First-principles data

* cubic potassium tantalum oxide (KTaO₃) (Pm3̄m, cubic): PBEsol shear modulus (Hill average) 128.9 GPa, Young's modulus (Hill average) 319.3 GPa, Poisson's ratio (Hill average) 0.239, longitudinal speed of sound in a polycrystal 7.323 km/s, transverse speed of sound in a polycrystal 4.290 km/s; vs experiment: shear modulus 124 GPa, Young's modulus 316 GPa, Poisson's ratio 0.27
* cubic gold iodide (AuI) (F4̄3m, cubic): PBEsol shear modulus (Hill average) 6.73 GPa, Young's modulus (Hill average) 19.25 GPa, elastic constant C11 51.82 GPa, elastic constant C12 44.09 GPa, elastic constant C44 9.74 GPa, Poisson's ratio (Hill average) 0.431
* Mg3CdO4 (Pm-3m): PET-OMAD-S (machine-learned potential) shear modulus (Hill average) 88.65 GPa, Young's modulus (Hill average) 222.9 GPa, highest zone-centre vibration of the computed cell 558.6 cm⁻¹, energy of mixing from CdO and MgO in the Fm-3m structure 116.6 meV/atom, Poisson's ratio (Hill average) 0.257, longitudinal speed of sound in a polycrystal 7.463 km/s
* GaAlP2 (P3m1), -2% uniaxial strain along [0001]: PBEsol shear modulus (Hill average) 47.31 GPa, Young's modulus (Hill average) 120.8 GPa, elastic constant C11 158.0 GPa, elastic constant C12 61.43 GPa, elastic constant C13 46.92 GPa
* tetragonal GaBP₂ (P4̄m2, tetragonal): PBEsol shear modulus (Hill average) 83.96 GPa, Young's modulus (Hill average) 203.2 GPa, elastic constant C11 233.7 GPa, elastic constant C12 34.87 GPa, elastic constant C13 72.35 GPa
* fcc Tc: PBEsol (remark: doubtful: the k-mesh, or the interpolation on it, may be too coarse) shear modulus (Hill average) 148.1 GPa, Young's modulus (Hill average) 385.8 GPa, elastic constant C44 179.3 GPa; vs experiment: Tc (hcp, P63/mmc): shear modulus 122 GPa (polycrystal, 298 K), Young's modulus 322 GPa (polycrystal, 298 K)
* hexagonal Al₂CGe (P6₃/mmc, hexagonal): MACE-MPA-0 (machine-learned potential) shear modulus (Hill average) 32.76 GPa, Young's modulus (Hill average) 89.04 GPa, elastic constant C11 198.9 GPa, elastic constant C12 95.85 GPa, elastic constant C13 43.41 GPa, elastic constant C33 191.9 GPa
* orthorhombic Ca₂Si (Pnma, orthorhombic): PET-OMAD-S (machine-learned potential) shear modulus (Hill average) 23.10 GPa, Young's modulus (Hill average) 57.41 GPa, Poisson's ratio (Hill average) 0.242, longitudinal speed of sound in a polycrystal 5.484 km/s, transverse speed of sound in a polycrystal 3.198 km/s, elastic Debye temperature 354.1 K
* rock-salt LaAs: LDA shear modulus (Hill average) 46.45 GPa, Young's modulus (Hill average) 116.0 GPa, elastic constant C11 184.4 GPa, elastic constant C12 23.02 GPa, elastic constant C44 31.54 GPa, Poisson's ratio (Hill average) 0.248
* rhombohedral lead cadmium telluride (Pb₃CdTe₄) (R3̄m, rhombohedral): PBEsol shear modulus (Hill average) 19.35 GPa, Young's modulus (Hill average) 51.14 GPa, elastic constant C11 72.28 GPa, elastic constant C12 33.45 GPa, elastic constant C13 38.05 GPa
* tetragonal ordered Sn₀.₅Si₀.₅O₂ (I4̄, tetragonal): PET-OMAD-S (machine-learned potential) shear modulus (Hill average) 15.96 GPa, Young's modulus (Hill average) 37.65 GPa, elastic constant C11 45.45 GPa, elastic constant C12 -5.42 GPa, elastic constant C13 15.79 GPa, elastic constant C33 35.68 GPa
* hexagonal calcium copper nitride (CaCuN) (P6₃/mmc, hexagonal): PET-MAD-S 1.6 (machine-learned potential) shear modulus (Hill average) 50.91 GPa, Young's modulus (Hill average) 132.6 GPa, elastic constant C11 191.9 GPa, elastic constant C12 108.2 GPa, elastic constant C13 60.64 GPa, elastic constant C33 173.6 GPa